Computed values

Compound, Symmetry, Case, Theory, Remark, Result
monoclinic Mn3TeO8, C2/m, "neutral O vacancy defect (Vac_O) (site 2 of 3), 36-atom supercell", PBEsol, not the ground state; doubtful: the cell isn't fully relaxed, density of states within about 0.4 eV of the Fermi level 0.329 states/eV per atom; spin polarisation near the Fermi level -2.11 %; net spin moment of the cell 28.95 μB; largest spin moment on one atom 3.208 μB
monoclinic ordered Ba1.5Ca0.5ZnNSb, Pm, -, WC, -, energy of formation -0.89 eV/atom
orthorhombic MnAu2, Pnma, "Zn incorporated on the Mn sublattice (Zn_Mn), 1 out of 8", r2SCAN, -, density of states within about 0.4 eV of the Fermi level 0.378 states/eV per atom; spin polarisation near the Fermi level -3.55 %; net spin moment of the cell 4.282 μB; largest spin moment on one atom 4.184 μB
WB, -, "(100) surface slab, around 10 angstroms thick, outermost tungsten swapped out for vanadium", HSE06, -, computed band gap 0.00 eV
monoclinic SnPO3F, P21/c, "atomically thin sheet, N = 2 layers", r2SCAN+rVV10, -, electron affinity 2.75 eV
L10 MnAl, -, "vanadium incorporated on the Al sublattice, 1 out of 16", r2SCAN+rVV10, doubtful, substitution energy 0.18 eV
cubic CuBC4N4, P-43m, "Br incorporated on the Cu sublattice (Br_Cu), 1 out of 4", r2SCAN+SOC, -, substitution energy 3.16 eV
cubic Ir3Rh, Pm-3m, "(1 1 1) surface plane, film thickness 17.6 Å", r2SCAN+SOC, -, work function 5.44 eV
Y3ZnGa3Ge2, P-62m, -, PBEsol, -, density of states within about 0.2 eV of the Fermi level 0.341 states/eV per atom; shear modulus (Hill average) 43.65 GPa; Young's modulus (Hill average) 111.4 GPa; elastic constant C11 129.5 GPa; elastic constant C12 58.46 GPa; elastic constant C13 56.03 GPa
trigonal Mg3Y3AuCu2, P31m, "neutral Cu vacancy defect (Vac_Cu), 27-atom simulation cell, with respect to the elemental phases", r2SCAN, -, defect formation energy 1.04 eV
B2 YAl, -, "(1 1 0) surface plane, film thickness 10.1 Å", r2SCAN, -, surface energy 1.14 J/m2
tetragonal NiPd2Cd4, I4/mmm, -, r2SCAN, doubtful: the cell and its end members may not have kept one structure, energy of mixing from Pd3Cd4 and Ni3Cd4 in the Immm structure 8.619 meV/atom